We ran DFT-r2SCAN on BiAg2Mg3 (space group P4/mmm, #123) and found that its permittivity at 633 nm (ε1) is -28 and its permittivity at 633 nm (ε2) is 18.
We ran DFT-r2SCAN on Cu4Sr3Ge4 (space group Immm, #71) and found that its permittivity at 633 nm (ε1) is -1.6 and its permittivity at 633 nm (ε2) is 8.9.
When In2RuNi (space group P4/mmm, #123) is calculated with DFT-r2SCAN, the permittivity at 633 nm (ε1) is -2.1 and the permittivity at 633 nm (ε2) is 14.
We ran DFT-r2SCAN on Sc3Se4 (space group Cmmm, #65) and found that its permittivity at 633 nm (ε1) is 7.2 and its permittivity at 633 nm (ε2) is 0.57.
When Pt2RuSc3 (space group P4/mmm, #123) is calculated with DFT-r2SCAN, the permittivity at 633 nm (ε1) is -7.0 and the permittivity at 633 nm (ε2) is 12.
When Nb5TiC6 (space group C2/m, #12) is calculated with DFT-r2SCAN, the permittivity at 633 nm (ε1) is 0.66 and the permittivity at 633 nm (ε2) is 9.8.
When Rh6ZrHf (space group P4/mmm, #123) is calculated with DFT-r2SCAN, the permittivity at 633 nm (ε1) is -12 and the permittivity at 633 nm (ε2) is 20.
When SnNi4Zr (space group F-43m, #216) is calculated with DFT-r2SCAN, the permittivity at 633 nm (ε1) is 3.0 and the permittivity at 633 nm (ε2) is 27.